Simulation summary

| formula | space group | method | result |
|---|---|---|---|
| Ta2Sn | I4/mmm | HSE12s | near-Fermi-level density of states (DOS, window half-width ≈ 0.2 eV) 0.323 states/eV per atom; mean Fermi speed 6.535 10⁵ m/s |
| tetragonal V3Te2 | I4/mmm, tetragonal | rVV10 | bulk modulus K 59 GPa |